Relaxed structures from a DFT study of N on Te's site at the Cd core of the 30° Shockley partial in CdTe (F-43m)

They can include metastable forms and reference structures, such as a clean host or a free molecule. Learned potentials proposed many of the starting structures, and made any amorphous part.

The defect in the perfect supercell (Cd288NTe287, charge -1), relaxed in r2SCAN:
576
Lattice="24.0947 -22.7167 0 24.0947 22.7167 0 0 0 18.5481" pbc="T T T"
Te 13.388 -12.316 0
Te 21.421 -12.313 -0.001
Cd 16.065 -11.366 0
Cd 24.099 -11.361 -0.001
Te 16.066 -8.523 0
Te 24.103 -8.519 0
Cd 10.707 -7.578 0
Cd 18.744 -7.573 0
Cd 26.785 -7.572 -0.001
Te 10.706 -4.736 0
Te 18.747 -4.732 0.001
Te 26.795 -4.731 0.001
Cd 5.335 -3.793 0
Cd 13.384 -3.787 0.001
Cd 21.427 -3.783 0
Cd 29.483 -3.793 -0.001
Te 5.348 -0.951 -0.001
Te 29.463 -0.951 -0.001
Te 13.385 -0.946 0
Te 21.42 -0.942 0.001
Cd 8.024 0.001 -0.001
Cd 16.063 0.007 0
Cd 24.102 -0.001 0.001
Te 8.032 2.842 -0.001
Te 16.062 2.847 -0.001
Te 24.096 2.84 0.001
Te 32.133 2.826 -0.001
Cd 18.738 3.806 0
Cd 26.778 3.782 0
Cd 34.82 3.753 0
Te 26.772 6.623 0.001
Te 34.809 6.601 0.001
Cd 21.414 7.584 -0.001
Cd 29.453 7.564 0.001
Cd 37.483 7.557 -0.001
Te 29.448 10.406 0.001
Cd 32.129 11.346 0.001
Cd 24.086 11.362 0.001
Te 32.126 14.189 0.001
Cd 26.758 15.141 -0.002
Cd 18.685 15.183 0.004
Te 38.779 -4.706 2.165
Cd 33.578 -3.809 2.245
Cd 36.2 -0.101 2.245
Cd 22.749 -18.939 2.317
Te 22.759 -16.096 2.317
Te 30.789 -16.092 2.317
Cd 17.402 -15.161 2.314
Cd 25.435 -15.145 2.317
Te 17.405 -12.316 2.317
Te 25.443 -12.304 2.317
Te 33.471 -12.3 2.316
Cd 20.081 -11.364 2.317
Cd 28.124 -11.354 2.314
Cd 36.145 -11.326 2.314
Te 12.048 -8.526 2.32
Te 20.085 -8.521 2.318
Te 28.13 -8.514 2.315
Te 36.155 -8.5 2.298
Cd 14.726 -7.576 2.319
Cd 22.764 -7.571 2.318
Cd 30.814 -7.564 2.309
Cd 38.847 -7.53 2.283
Te 6.683 -4.739 2.318
Te 14.726 -4.734 2.32
Te 22.769 -4.729 2.32
Te 30.863 -4.727 2.298
Cd 9.361 -3.79 2.319
Cd 17.406 -3.784 2.32
Cd 25.453 -3.789 2.32
Cd 41.465 -3.828 2.283
Te 1.321 -0.954 2.313
Te 33.491 -0.966 2.301
Te 41.482 -0.968 2.298
Te 9.366 -0.949 2.317
Te 17.403 -0.943 2.319
Te 25.442 -0.947 2.32
Cd 3.998 -0.009 2.316
Cd 12.043 0.004 2.317
Cd 20.081 0.009 2.32
Cd 28.127 -0.007 2.317
Cd 44.144 -0.017 2.314
Te 4.01 2.833 2.316
Te 12.047 2.844 2.316
Te 20.076 2.85 2.319
Te 28.115 2.835 2.32
Te 36.161 2.764 2.298
Te 44.171 2.83 2.316
Cd 6.687 3.785 2.317
Cd 14.723 3.803 2.316
Cd 22.758 3.791 2.32
Cd 30.799 3.771 2.317
Cd 38.82 3.757 2.309
Te 14.722 6.642 2.313
Te 22.752 6.63 2.319
Te 30.791 6.615 2.32
Te 38.821 6.604 2.315
Cd 9.372 7.581 2.317
Cd 17.389 7.627 2.304
Cd 25.432 7.572 2.32
Cd 33.474 7.552 2.32
Te 25.429 10.412 2.32
Te 33.467 10.396 2.32
Te 17.37 10.467 2.28
Cd 36.144 11.348 2.319
Cd 20.059 11.378 2.31
Cd 28.107 11.354 2.32
Te 20.055 14.213 2.303
Te 28.103 14.195 2.318
Cd 30.782 15.135 2.32
Cd 22.73 15.154 2.31
Te 22.693 17.992 2.28
Cd 25.377 18.921 2.304
Te 24.092 -19.881 4.636
Cd 26.768 -18.935 4.636
Te 18.744 -16.096 4.636
Te 26.773 -16.094 4.636
Cd 21.42 -15.148 4.635
Cd 29.451 -15.144 4.636
Te 13.39 -12.318 4.636
Te 21.424 -12.305 4.636
Te 29.454 -12.306 4.636
Cd 16.066 -11.367 4.636
Cd 24.103 -11.356 4.635
Cd 32.133 -11.355 4.634
Te 16.067 -8.523 4.637
Te 24.108 -8.515 4.636
Te 32.138 -8.518 4.634
Cd 10.705 -7.579 4.638
Cd 18.746 -7.572 4.637
Cd 26.79 -7.57 4.634
Cd 34.825 -7.578 4.619
Te 10.702 -4.737 4.639
Te 18.75 -4.73 4.638
Te 26.811 -4.729 4.631
Te 34.828 -4.74 4.623
Te 42.809 -4.727 4.625
Cd 5.327 -3.795 4.632
Cd 13.381 -3.788 4.638
Cd 21.431 -3.782 4.641
Cd 29.506 -3.797 4.615
Cd 37.518 -3.813 4.556
Te 5.344 -0.953 4.635
Te 29.471 -0.955 4.632
Te 37.495 -0.968 4.623
Te 13.383 -0.947 4.636
Te 21.421 -0.94 4.64
Te 45.502 -0.95 4.633
Cd 8.021 -0.005 4.636
Cd 16.061 0.007 4.636
Cd 24.105 0 4.639
Cd 32.16 -0.024 4.623
Cd 40.17 -0.02 4.618
Cd 48.175 -0.007 4.635
Te 8.028 2.835 4.636
Te 16.059 2.848 4.635
Te 24.096 2.841 4.639
Te 32.141 2.82 4.632
Te 40.161 2.827 4.634
Cd 34.833 3.735 4.615
Cd 10.705 3.788 4.636
Cd 18.734 3.812 4.633
Cd 26.779 3.781 4.641
Cd 42.834 3.777 4.634
Te 10.707 6.626 4.636
Te 26.771 6.623 4.64
Te 34.815 6.587 4.631
Te 18.724 6.652 4.625
Cd 13.383 7.585 4.635
Cd 21.408 7.585 4.634
Cd 29.453 7.563 4.639
Cd 37.485 7.554 4.634
Te 13.383 10.42 4.633
Te 21.401 10.423 4.63
Te 29.447 10.405 4.64
Cd 32.129 11.343 4.641
Cd 16.057 11.383 4.628
Cd 24.08 11.366 4.633
Te 16.047 14.218 4.625
Te 24.077 14.205 4.63
Te 32.123 14.186 4.639
Cd 26.755 15.144 4.635
Cd 18.726 15.153 4.632
Te 26.74 17.985 4.625
Cd 21.391 18.925 4.628
Cd 22.752 -18.936 6.955
Te 22.758 -16.093 6.955
Te 30.788 -16.093 6.955
Cd 17.404 -15.152 6.955
Cd 25.435 -15.146 6.955
Te 17.407 -12.308 6.955
Te 25.438 -12.305 6.955
Te 33.468 -12.304 6.955
Cd 20.085 -11.359 6.955
Cd 28.117 -11.357 6.955
Te 12.048 -8.529 6.955
Te 20.089 -8.517 6.955
Te 28.123 -8.517 6.955
Te 36.143 -8.516 6.955
Cd 14.726 -7.577 6.955
Cd 22.769 -7.568 6.955
Cd 30.808 -7.574 6.955
Cd 38.819 -7.553 6.955
Te 6.672 -4.738 6.955
Te 14.726 -4.735 6.956
Te 22.782 -4.726 6.955
Te 30.817 -4.735 6.955
Te 38.796 -4.718 6.955
Cd 9.352 -3.793 6.955
Cd 17.404 -3.783 6.956
Cd 25.472 -3.79 6.955
Cd 33.506 -3.801 6.955
Cd 41.477 -3.794 6.955
Te 1.329 -0.95 6.955
Te 9.363 -0.952 6.956
Te 33.483 -0.96 6.955
Te 41.493 -0.95 6.955
Te 17.401 -0.942 6.956
Te 25.449 -0.948 6.955
Cd 4.005 -0.006 6.955
Cd 12.041 -0.002 6.956
Cd 20.078 0.016 6.955
Cd 28.136 -0.013 6.955
Cd 36.17 -0.035 6.955
Cd 44.166 -0.01 6.955
Te 4.013 2.835 6.955
Te 12.043 2.838 6.956
Te 28.123 2.83 6.955
Te 36.154 2.812 6.955
Te 44.172 2.835 6.955
Te 20.07 2.858 6.955
Cd 6.69 3.784 6.955
Cd 14.72 3.794 6.955
Cd 22.753 3.794 6.955
Cd 30.809 3.766 6.955
Cd 38.828 3.768 6.955
Te 14.72 6.632 6.955
Te 22.746 6.634 6.955
Te 30.796 6.61 6.955
Te 38.824 6.613 6.955
Cd 33.482 7.535 6.955
Cd 9.371 7.576 6.955
Cd 17.395 7.592 6.955
Cd 25.427 7.577 6.955
Te 17.387 10.43 6.955
Te 25.42 10.417 6.955
Te 33.471 10.384 6.955
Cd 36.144 11.345 6.955
Cd 12.053 11.367 6.955
Cd 20.067 11.369 6.955
Cd 28.101 11.356 6.955
Te 20.064 14.206 6.955
Te 28.097 14.198 6.955
Cd 22.74 15.148 6.955
Cd 30.778 15.137 6.955
Te 22.733 17.988 6.955
Cd 25.411 18.924 6.955
Te 24.092 -19.881 9.274
Cd 26.768 -18.935 9.275
Te 18.744 -16.096 9.275
Te 26.773 -16.094 9.275
Cd 21.42 -15.148 9.276
Cd 29.451 -15.144 9.275
Te 13.389 -12.318 9.275
Te 21.424 -12.305 9.275
Te 29.454 -12.306 9.274
Cd 16.066 -11.367 9.275
Cd 24.103 -11.356 9.276
Cd 32.133 -11.355 9.276
Te 16.067 -8.523 9.274
Te 24.108 -8.515 9.275
Te 32.138 -8.518 9.277
Cd 10.705 -7.579 9.273
Cd 18.746 -7.572 9.274
Cd 26.79 -7.57 9.277
Cd 34.825 -7.578 9.29
Te 10.702 -4.737 9.273
Te 18.75 -4.73 9.273
Te 26.811 -4.729 9.28
Te 34.828 -4.739 9.287
Te 42.808 -4.727 9.285
Cd 5.327 -3.795 9.279
Cd 13.381 -3.788 9.274
Cd 21.431 -3.782 9.27
Cd 29.506 -3.797 9.295
Te 5.344 -0.953 9.276
Te 29.471 -0.955 9.278
Te 37.494 -0.969 9.287
Te 13.383 -0.947 9.275
Te 21.421 -0.94 9.271
Te 45.502 -0.95 9.278
Cd 8.021 -0.005 9.275
Cd 16.061 0.007 9.275
Cd 24.105 0 9.271
Cd 32.16 -0.024 9.286
Cd 40.169 -0.019 9.29
Cd 48.175 -0.007 9.276
Te 8.028 2.835 9.276
Te 16.059 2.848 9.276
Te 24.096 2.841 9.271
Te 32.141 2.82 9.278
Te 40.161 2.828 9.277
Cd 34.833 3.735 9.295
Cd 10.705 3.788 9.275
Cd 18.734 3.812 9.278
Cd 26.779 3.782 9.27
Cd 42.834 3.777 9.276
Te 10.707 6.626 9.275
Te 26.771 6.623 9.27
Te 34.815 6.587 9.28
Te 18.724 6.652 9.286
Cd 13.383 7.585 9.276
Cd 21.408 7.585 9.276
Cd 29.453 7.563 9.271
Cd 37.485 7.554 9.276
Te 13.383 10.42 9.278
Te 21.401 10.423 9.281
Te 29.447 10.405 9.271
Cd 32.129 11.343 9.269
Cd 16.057 11.384 9.283
Cd 24.08 11.366 9.277
Te 16.047 14.219 9.285
Te 24.077 14.205 9.281
Te 32.123 14.186 9.272
Cd 26.755 15.144 9.276
Cd 18.726 15.152 9.279
Te 26.74 17.985 9.286
Cd 21.39 18.924 9.283
Cd 37.518 -3.813 9.355
Cd 22.749 -18.939 11.594
Te 22.759 -16.096 11.594
Te 30.789 -16.092 11.594
Cd 17.402 -15.161 11.596
Cd 25.435 -15.145 11.594
Te 17.405 -12.316 11.594
Te 25.443 -12.304 11.594
Te 33.471 -12.3 11.594
Cd 20.081 -11.364 11.594
Cd 28.124 -11.354 11.597
Cd 36.146 -11.326 11.596
Te 12.048 -8.526 11.591
Te 20.085 -8.521 11.593
Te 28.13 -8.514 11.595
Te 36.155 -8.5 11.611
Cd 14.726 -7.576 11.592
Cd 22.764 -7.571 11.593
Cd 30.814 -7.564 11.601
Cd 38.846 -7.531 11.627
Te 6.683 -4.739 11.593
Te 14.726 -4.734 11.591
Te 22.769 -4.729 11.591
Te 30.864 -4.726 11.612
Cd 9.361 -3.79 11.592
Cd 17.406 -3.784 11.591
Cd 25.453 -3.789 11.591
Cd 41.466 -3.827 11.627
Te 1.321 -0.954 11.598
Te 33.491 -0.966 11.609
Te 41.482 -0.967 11.611
Te 9.366 -0.949 11.594
Te 17.403 -0.943 11.592
Te 25.442 -0.947 11.591
Cd 3.998 -0.009 11.595
Cd 12.043 0.004 11.594
Cd 20.081 0.009 11.591
Cd 28.127 -0.007 11.593
Cd 44.144 -0.017 11.596
Te 4.01 2.833 11.595
Te 12.047 2.844 11.595
Te 20.076 2.85 11.592
Te 28.115 2.835 11.59
Te 36.161 2.764 11.612
Te 44.171 2.83 11.594
Cd 6.687 3.785 11.594
Cd 14.723 3.803 11.595
Cd 22.758 3.791 11.591
Cd 30.799 3.772 11.593
Cd 38.82 3.757 11.601
Te 14.722 6.642 11.598
Te 22.752 6.63 11.592
Te 30.791 6.615 11.59
Te 38.821 6.604 11.595
Cd 9.372 7.581 11.594
Cd 17.389 7.627 11.607
Cd 25.432 7.572 11.59
Cd 33.474 7.552 11.59
Te 25.429 10.412 11.591
Te 33.467 10.396 11.59
Te 17.37 10.467 11.631
Cd 36.144 11.348 11.592
Cd 20.058 11.378 11.601
Cd 28.107 11.354 11.59
Te 20.054 14.213 11.608
Te 28.103 14.195 11.592
Cd 30.782 15.136 11.591
Cd 22.729 15.154 11.601
Te 22.692 17.992 11.631
Cd 25.376 18.921 11.607
Te 38.78 -4.706 11.745
Cd 33.579 -3.809 11.665
Cd 36.2 -0.101 11.665
Te 24.085 -19.889 13.914
Cd 26.76 -18.937 13.914
Te 18.741 -16.11 13.914
Te 26.774 -16.095 13.913
Cd 21.415 -15.156 13.914
Cd 29.452 -15.141 13.914
Te 13.388 -12.316 13.911
Te 21.421 -12.313 13.912
Te 29.464 -12.301 13.914
Cd 16.065 -11.366 13.911
Cd 24.099 -11.361 13.912
Cd 32.145 -11.344 13.918
Te 16.066 -8.523 13.911
Te 24.103 -8.519 13.911
Te 32.154 -8.508 13.916
Cd 10.707 -7.578 13.911
Cd 18.744 -7.573 13.911
Cd 26.785 -7.572 13.912
Te 10.706 -4.736 13.911
Te 18.747 -4.732 13.911
Te 26.794 -4.731 13.91
Cd 5.335 -3.793 13.911
Cd 13.384 -3.787 13.911
Cd 21.427 -3.783 13.911
Cd 29.483 -3.793 13.91
Te 5.348 -0.951 13.912
Te 29.462 -0.951 13.911
Te 45.482 -0.962 13.916
Te 13.385 -0.946 13.911
Te 21.42 -0.942 13.91
Cd 8.024 0.001 13.912
Cd 16.063 0.007 13.911
Cd 24.102 -0.001 13.909
Cd 32.152 -0.02 13.927
Cd 48.156 -0.017 13.916
Te 8.032 2.842 13.912
Te 16.062 2.847 13.912
Te 24.096 2.84 13.91
Te 32.133 2.826 13.911
Te 40.156 2.807 13.916
Cd 10.707 3.8 13.913
Cd 18.738 3.806 13.911
Cd 26.778 3.782 13.91
Cd 34.82 3.754 13.91
Cd 42.827 3.76 13.918
Te 10.714 6.639 13.914
Te 18.733 6.645 13.913
Te 26.772 6.624 13.91
Te 34.809 6.601 13.909
Cd 13.388 7.608 13.916
Cd 21.413 7.584 13.912
Cd 29.453 7.564 13.909
Cd 37.483 7.557 13.911
Te 13.388 10.444 13.916
Te 21.409 10.421 13.913
Te 29.448 10.406 13.91
Cd 32.129 11.346 13.91
Cd 24.086 11.362 13.91
Te 24.082 14.2 13.913
Te 32.126 14.189 13.91
Cd 26.758 15.141 13.912
Cd 18.684 15.183 13.907
Te 26.751 17.982 13.913
Cd 34.831 -7.539 13.954
Te 34.972 -4.713 13.967
Te 42.696 -4.709 14.02
Te 37.517 -1.114 13.967
Cd 40.134 -0.04 13.953
Cd 16.036 11.484 13.952
Te 15.993 14.32 14.02
Cd 21.29 18.912 13.952
Cd 37.792 -4.008 14.439
Cd 22.718 -18.969 16.229
Te 22.748 -16.119 16.23
Te 30.807 -16.075 16.23
Cd 17.402 -15.158 16.229
Cd 25.422 -15.159 16.23
Te 17.405 -12.313 16.23
Te 25.436 -12.315 16.23
Te 33.516 -12.257 16.229
Cd 20.082 -11.363 16.23
Cd 28.115 -11.361 16.229
Cd 36.193 -11.237 16.23
Te 12.048 -8.525 16.23
Te 20.084 -8.521 16.23
Te 28.121 -8.521 16.229
Te 36.274 -8.402 16.229
Cd 14.726 -7.576 16.23
Cd 22.764 -7.571 16.23
Cd 30.805 -7.571 16.23
Cd 38.819 -6.92 16.229
Te 6.683 -4.738 16.23
Te 14.726 -4.734 16.23
Te 22.769 -4.73 16.23
Te 30.82 -4.733 16.229
N 38.819 -4.734 16.228
Cd 40.88 -4.006 16.229
Cd 9.361 -3.79 16.23
Cd 17.405 -3.785 16.23
Cd 25.454 -3.788 16.23
Cd 33.521 -3.829 16.23
Te 41.429 -1.112 16.229
Te 1.327 -0.951 16.229
Te 33.494 -0.97 16.228
Te 9.367 -0.948 16.23
Te 17.403 -0.943 16.23
Te 25.439 -0.947 16.229
Cd 44.075 -0.092 16.23
Cd 4.003 -0.002 16.23
Cd 12.044 0.004 16.23
Cd 20.081 0.009 16.23
Cd 28.124 -0.008 16.229
Cd 36.199 -0.042 16.229
Te 4.018 2.84 16.23
Te 12.047 2.844 16.23
Te 20.076 2.85 16.23
Te 28.115 2.835 16.229
Te 36.151 2.805 16.229
Te 44.145 2.772 16.229
Cd 6.695 3.8 16.23
Cd 14.723 3.802 16.23
Cd 22.757 3.79 16.229
Cd 30.799 3.775 16.229
Cd 38.821 3.764 16.229
Te 14.724 6.641 16.23
Te 22.754 6.629 16.229
Te 30.79 6.618 16.229
Te 38.821 6.611 16.229
Cd 9.389 7.619 16.23
Cd 17.395 7.611 16.23
Cd 25.433 7.573 16.229
Cd 33.473 7.551 16.229
Te 17.391 10.448 16.229
Te 25.429 10.412 16.229
Te 33.468 10.396 16.229
Cd 36.143 11.348 16.229
Cd 20.07 11.392 16.229
Cd 28.107 11.354 16.229
Te 20.048 14.219 16.229
Te 28.106 14.194 16.23
Cd 22.721 15.141 16.229
Cd 30.783 15.137 16.23
Te 22.719 17.98 16.229
Cd 25.395 18.923 16.23
Cd 37.792 -4.008 18.018
Te 42.696 -4.709 18.438
Te 15.993 14.32 18.438
Te 24.085 -19.889 18.545
Cd 26.76 -18.937 18.545
Te 18.741 -16.11 18.545
Te 26.774 -16.095 18.546
Cd 21.415 -15.156 18.545
Cd 29.452 -15.141 18.545
Te 29.464 -12.302 18.545
Cd 32.145 -11.344 18.54
Te 32.154 -8.509 18.542
Cd 34.831 -7.538 18.504
Te 34.972 -4.713 18.492
Te 37.516 -1.115 18.492
Te 45.482 -0.962 18.542
Cd 32.153 -0.021 18.53
Cd 40.133 -0.041 18.503
Cd 48.156 -0.016 18.543
Te 40.156 2.807 18.542
Cd 10.707 3.8 18.546
Cd 42.827 3.76 18.54
Te 10.714 6.639 18.545
Te 18.733 6.645 18.546
Cd 13.388 7.608 18.543
Te 13.388 10.444 18.543
Te 21.409 10.421 18.545
Cd 16.036 11.483 18.507
Te 24.082 14.2 18.545
Te 26.751 17.981 18.546
Cd 21.29 18.912 18.506
